First-principles data

## BaLaAl2Ge2 in P-3m1
DFT (PBEsol) results
V/N: 25.0 Å3/atom

## B7P2As3Sb2 in R3m, +2.4% biaxial strain in the (11-20) plane
DFT (PBEsol) results
V/N: 14.7 Å3/atom